Simulation summary

r²SCAN predicts that a (001)-oriented Bi₁₅Ni₂₅S₁₆ surface in Pm, monoclinic (remark: on the Ni side of (001), next to Ni) has a transition-state energy for splitting H2 in r2SCAN of 0.28 eV and an energy of H2's fragments side by side in r2SCAN of 0.13 eV.

r²SCAN gives a (010)-oriented Ga₂NiMg surface in Cmcm, orthorhombic (remark: on (010), next to Ni) a transition-state energy for splitting H2 in r2SCAN of 0.65 eV and an energy of H2's fragments side by side in r2SCAN of 0.21 eV.

r²SCAN predicts that a (100)-oriented NiRaC₂ surface in P4/nmm, tetragonal (remark: on (100), next to Ni and Ra, at a higher saddle than the lowest, with the bond at 0.82 Å) has a transition-state energy for splitting H2 in r2SCAN of 0.15 eV.

r²SCAN gives a (011̄8)-oriented Bi₃NiLa₄S surface in R3m, rhombohedral (remark: on the Ni side of (01−18), next to Ni, at a higher saddle than the lowest, with the bond at 1.22 Å) a transition-state energy for splitting H2 in r2SCAN of -0.70 eV.